Simulation summary

We ran DFT-PBEsol on BaAg3Sn in I4mm and found that its density of states within about 0.4 eV of the Fermi level is 0.431 states/eV per atom.

When a (101̄0) slab of Ti₃Cu₄Si₂ (titanium copper silicide) in P6̄2m, no. 189 (15.7-Å-thick slab) is calculated with DFT (r2SCAN), the mean distance to the nearest neighbour is 2.398 Å, the distance between the film's outermost nuclei is 14.42 Å and the shortest distance between two atoms is 2.301 Å.

We ran PBEsol+DMFT on CsNiC2N2Br in I4/mmm and found that its largest lasting moment of a d shell in the paramagnet is 1.791 μB and its largest instantaneous moment of a d shell is 1.865 μB.

When a neutral Pt interstitial in TiSn2PtS8 in P2/m (24-atom cell) is calculated with rVV10, the density of states within about 0.4 eV of the Fermi level is 0.192 states/eV per atom.

When the Ru-Pt compound Ru₆Pt in C2/m, no. 12 is calculated with PET-OMAD-S (machine-learned potential), the bulk modulus is 317 GPa.

When thallium replacing germanium in PdGeS in Pca2₁, no. 29 (1 of 8 replaced) is calculated with hybrid DFT (HSE06), the substitution energy is 1.69 eV.

We ran EAM (force field) on the Ag-Cu compound Ag₅Cu₂ in R3̄m, no. 166 and found that its shear modulus (Hill average) is 32.56 GPa, its Young's modulus (Hill average) is 88.95 GPa, its elastic constant C11 is 167.1 GPa, its elastic constant C12 is 87.65 GPa, its elastic constant C13 is 78.01 GPa and its elastic constant C33 is 172.2 GPa.

When a (111) film of Pt (about 9 Å thick, with Pd for the outermost Pt) is calculated with HISS, the work function is 5.36 eV.

We ran r²SCAN+SOC on a neutral tungsten-site vacancy (site 1 of 2) in TiW₃N₄ (titanium tungsten nitride) in Imm2, no. 44 (32 atoms/cell) and found that its density of states within about 0.4 eV of the Fermi level is 0.223 states/eV per atom.

We ran SCAN+rVV10 on the (11-20) surface of MgCN2 in P63/mmc (8.1 Å film) (remark: doubtful: it includes the strain energy of another functional's geometry) and found that its surface energy is 0.98 J/m².

We ran DFT (r2SCAN) on a neutral niobium-site vacancy in NbFeB₄ (niobium iron boride) in P6/mmm, no. 191 (24 atoms/cell) and found that its density of states within about 0.4 eV of the Fermi level is 0.480 states/eV per atom.

We ran vdW-DF-C09 on a sheet of Sn2TeSe6 in C2/m (2 layers) and found that its calculated band gap is 0.35 eV.